compound & space group & system & method & result \\
\hline
Sc$_{2}$SiSe & Cmcm & - & r²SCAN+rVV10 & cell volume per atom 19.0 A^3/atom \\
BaRu2Sb2 & I4/mmm & - & r²SCAN+rVV10 & modulus of rigidity 38 GPa; Young's modulus 97 GPa \\
ScGeSi & Cmcm & - & r²SCAN+rVV10 & net spin moment 0.00 μ_B/atom \\
Sr$_{3}$N$_{2}$ (strontium nitride) & Ia$\bar{3}$ & - & HSE & calculated band-gap energy 1.22 eV \\
Ti3Cd3O & Fd-3m & (111) surface & r²SCAN+rVV10 & surface energy γ 1.20 J/m² \\
Tm$_{2}$GaTe & Cmcm & neutral V$_{\mathrm{Ga}}$, Ga-rich growth conditions & r²SCAN & energy of formation 2.92 eV \\
Sr$_{3}$MgTe$_{4}$ & P4/mmm & - & G0W0 from r²SCAN (with r²SCAN's spin-orbit coupling added) & calculated spin-orbit-corrected G0W0 minimum direct gap 2.58 eV; calculated minimum direct gap minus fundamental gap from G0W0 with spin-orbit coupling 0.00 eV \\
Nb$_{3}$N & Pnma & dilute limit of H doping & r²SCAN & E$_{sol}$(H_N) 0.62 eV; solution energy of H on the N site at saturation 1.23 eV; relaxation volume of H on the N site -1.6 Å³ \\
Ti$_{2}$CS & P6$_{3}$/mmc & (10$\bar{1}$2)-oriented surface & r²SCAN+rVV10 & WF 3.29 eV \\
MgTa$_{2}$O$_{6}$ (magnesium tantalate) & P4$_{2}$/mnm & - & r²SCAN+U, scaled to measurement & r²SCAN+U emission energy E$_{em}$ of Mn²⁺ 1.80 eV \\
MgGa$_{2}$GeN$_{4}$ & I$\bar{4}$2m & - & HSE & calculated lowest direct bandgap 3.45 eV; calculated band gap including spin-orbit coupling 3.44 eV \\
Ag$_{2}$S$_{3}$ & Fdd2 & - & r²SCAN & cell volume per atom 23.6 A^3/atom \\
Hf$_{2}$GeP & P6$_{3}$/mmc & - & r²SCAN & cell volume per atom 19.1 A^3/atom \\
TiPd$_{6}$Bi & P4/mmm & - & r²SCAN+rVV10 & calculated band-gap energy 0.00 eV \\
CuGePS & Pca2$_{1}$ & - & r²SCAN & calculated lowest direct bandgap 0.87 eV \\
L10-ordered MnGa & - & (201)-oriented surface & r²SCAN & surface energy γ 1.39 J/m² \\